formula & space group & system & theory & remark & result \\
\hline
YSc$_{5}$Ga$_{2}$O$_{2}$ & #38 & - & r2SCAN & - & mean nearest-neighbour (NN) distance of scandium for a coordination number of 2 2.260 Å \\
Ga5AlP5As & P3m1 & Si substituting for P (site 1 of 5), 1 in 15 & PBEsol+D3 & doubtful: it includes the strain energy of another functional's geometry & substitution energy E$_{sub}$ 1.64 eV \\
Fe$_{2}$AlSi & #123 & (110) surface plane, 15.7 Å film & MACE-MPA-0 (machine-learned potential) & - & surface energy per unit area 1.78 J/m^2 \\
Fe$_{3}$Ge & #225 & Sn replacing Ge ($\mathrm{Sn_{Ge}}$), 1 in 8 & r2SCAN & - & D(E) averaged from about 0.4 eV below to about 0.4 eV above E$_{F}$ 0.787 states/eV per atom; spin polarization around the Fermi energy -52.19 %; total magnetic moment per cell 58.03 μB; largest on-site spin moment 2.743 μB \\
Cd$_{2}$HgC$_{3}$N$_{6}$ & #12 & - & B1WC & - & calculated E$_{gap}$ 2.46 eV \\
monoclinic Y4GaAsS2 & P2/m & - & r2SCAN & - & D(E) averaged from about 0.4 eV below to about 0.4 eV above E$_{F}$ 0.284 states/eV per atom \\
LaAgCuGe2 & I-4m2 & (100) surface, 4.3 Å film & HSE06 & - & D(E) averaged from about 0.2 eV below to about 0.2 eV above E$_{F}$ 0.356 states/eV per atom \\
scrutinyite (plumbic oxide) & - & Bi replacing Pb ($\mathrm{Bi_{Pb}}$), 1 in 8 & HSE06 & doubtful: it includes the strain energy of another functional's geometry & substitution energy E$_{sub}$ -0.54 eV \\
TaSn$_{2}$ & #181 & (0001) surface plane, 7.4 Å film & PET-MAD-S 1.6 (machine-learned potential) & - & surface energy per unit area 1.24 J/m^2 \\
Ru$_{2}$B$_{3}$ & #194 & Cr replacing Ru ($\mathrm{Cr_{Ru}}$), 1 in 16 & LDA & doubtful: it includes the strain energy of another functional's geometry & substitution energy E$_{sub}$ 0.00 eV \\
orthorhombic barium metagermanate & - & (100) surface plane, 6.8 Å film & SevenNet-l3i5 (machine-learned potential) & - & surface energy per unit area 0.54 J/m^2 \\
BiSbTe3 & - & neutral Bi-on-Sb antisite in a sheet, 20-atom cell & r2SCAN & - & thickness between the outermost atoms 7.534 Å; average displacement of first-nearest-neighbor atoms away from the defect site 0.050 Å; largest host-atom relaxation distance 0.089 Å \\
PdCuZnAl & #99 & (110) surface plane, 6.4 Å film & r2SCAN+D3(BJ) & - & surface energy per unit area 1.68 J/m^2 \\
RuNiCu & P3m1 & neutral Ni vacancy, 27-atom cell, from the pure elements & r2SCAN+rVV10 & - & energy of formation 1.83 eV \\
Co$_{2}$Pt & #141 & (001) surface plane, 11.0 Å film & PBEsol & - & workfunction 5.15 eV \\
ZrRhSn & #190 & Ir replacing Rh ($\mathrm{Ir_{Rh}}$) (9-fold site), 1 in 12 & PBEsol & - & substitution energy E$_{sub}$ 0.29 eV \\